Simulation summary

r2SCAN meta-GGA predicts that TiMnGe (titanium manganese germanide) (P6̄2m, No. 189) has a bulk modulus of 114 GPa.

r2SCAN meta-GGA gives Mn₅Co₂N (manganese cobalt nitride) (Cmmm, No. 65) a density ρ of 7.09 g/cm³, a formation energy with respect to competing phases of 49 meV per atom, an atomization energy per atom of 4.08 eV/atom and a total density of states (TDOS) at EF of 0.39 per eV per atom.

RPBE predicts that the (012) surface of Ni2CuAl (Pmma) has a non-dissociative CO adsorption energy with the RPBE functional of -1.84 eV.

HSE06 hybrid DFT predicts that Ag1 F6 H4 Mg2 N1 (I4̄2m, No. 121) has an E_f of -2.12 eV/atom.

r2SCAN meta-GGA predicts that helium at an interstitial site (Heᵢ) in intermetallic Y₂Pt₅Ga₄ (P3̄m1, No. 164) (remark: in a cell of 33 atoms) has an interstitial helium binding energy of -1.06 eV and a ΔV_rel(He_i) of 2.9 Å^3.

RPBE predicts that the (131) surface of ThCoGe2 (Cmcm) has an Ead of H using RPBE of -0.12 eV.

Measurements on WS2 (P63/mmc) find a Young's modulus of 302.4 GPa (monolayer). r2SCAN+D4 predicts that 2H-WS2 (P63/mmc) has a rigidity modulus of 41 GPa and an E-modulus of 100 GPa.

r2SCAN+U predicts that NaCo₇F₁₆ (sodium cobalt fluoride) (I422, No. 97) (remark: the magnetic order is undecided) has a maximum local magnetic moment of 2.77 μ_B, a net magnetization of 0.17 T, an absolute spin polarisation at the Fermi level of 42 % and a ferromagnetic stabilization energy relative to the lowest competing magnetic order of -9.1 meV per magnetic atom.